First-principles data

Compound	Symmetry	System	Theory	Remark	Result
ferrocene (C10H10Fe)	P21/c	at p = 4 GPa	HSE06+D3(BJ)	-	volume per atom 7.4 A^3/atom
Cd3Se2S	Pm	-	HSE06	-	computed minimum direct band gap 1.697 eV
LaCoZn3	Pm-3m	at p = 15 GPa	mBEEF	-	magnetic moment per atom 0.13 μB per atom
C4H12F4O2Te2Pb2	P-1	at p = 4.5 GPa	r2SCAN+rVV10+SOC	-	harmonic mean of the directional hole effective masses 1.676 mₑ
Hg2NI	P63/mmc	-	PET-MAD-S 1.6 (machine-learned potential)	without LO-TO splitting	highest optical phonon frequency at Γ 648 cm⁻¹
MgHgZn2Te4	Amm2	-1% biaxial strain in the (010) plane	r2SCAN	-	ΔE vs. the undeformed cell 1.686 meV per atom; mean in-plane stress σ∥ (positive = tensile) -0.833 GPa
BePb2SnTe4	P2/m	-	HSE06	doubtful: it includes the strain energy of another functional's geometry	ΔHf -0.19 eV/atom
CaGe4O9	C2	biaxially strained by +1% in the (010) plane	TPSS	-	CBM effective mass 0.34 mₑ
Pt2In	P63/mmc	+2% equibiaxial strain in (0001), other strain components zero	LDA (VWN)	-	average DOS within approximately ±0.2 eV of the Fermi level 0.369 states/eV per atom
HfZr3Co4Ni4In4	P-43m	-	LDA	-	magnetic moment per atom 0.16 μB per atom
WAl2	I4/mmm	-	PBEsol	-	average DOS within approximately ±0.2 eV of the Fermi level 0.789 states/eV per atom; ⟨vF⟩ 3.816 10⁵ m/s
LaSiTe3	P-31m	-	rev-vdW-DF2	-	volume per atom 36.0 A^3/atom
Sc2AlCo3	R-3m	with the lattice vectors of Sc2FeCo3	r2SCAN	-	computed bandgap 0.00 eV
ordered Si0.5Sn0.5	P63mc	-	PBEsol	-	relative energy vs. the P3m1 polymorph 13.69 meV per atom
ordered Cd0.75Zn0.25S0.5Te0.5	R3m	biaxially strained by -1% in the (0001) plane	PET-MAD-S 1.6 (machine-learned potential)	-	volume per atom 28.1 A^3/atom
Zr3HfO8	Pmm2	-	HSE06	-	computed bandgap 5.82 eV
LaScPd2InGa	P21/m	-	PBEsol	-	volume per atom 20.5 A^3/atom
BaZrPI	R3m	-	MACE-MPA-0 (machine-learned potential)	-	ΔHf -1.05 eV/atom
Sr4GeS5	I4/m	-	PET-MAD-S 1.6 (machine-learned potential)	-	stiffness matrix element C44 26.07 GPa; Hill-averaged Poisson ratio 0.229; polycrystalline longitudinal sound velocity 5.202 km/s; polycrystalline transverse sound velocity 3.085 km/s; elastic-constant Debye temperature TD 342.0 K
Ba2Pt6Si	C2/m	-	PBEsol	-	average DOS within approximately ±0.2 eV of the Fermi level 0.319 states/eV per atom; Hill shear modulus 44.89 GPa; Hill-averaged Young's modulus 121.3 GPa; Hill-averaged Poisson ratio 0.351; polycrystalline longitudinal sound velocity 3.711 km/s; polycrystalline transverse sound velocity 1.779 km/s
ordered Mo0.5W0.5S1.75Te0.25	P3m1	uniaxial strain ∥ [11-20]: +1.6%	B1WC	-	computed bandgap 1.15 eV
FeW3	Fm-3m	-	EAM (force field)	-	volume per atom 14.9 A^3/atom
HfTiTe4	P2/m	-	HSE06	-	computed bandgap 0.00 eV
InGa4PSb4	I-4	-	HSE06	-	density 5.414 g/cm^3; average nearest-neighbour interatomic distance 2.545 Å; lattice parameter a 9.593 Å; length of lattice vector c 6.078 Å; ⟨d⟩ from the Ga site to its 4 NNs 2.597 Å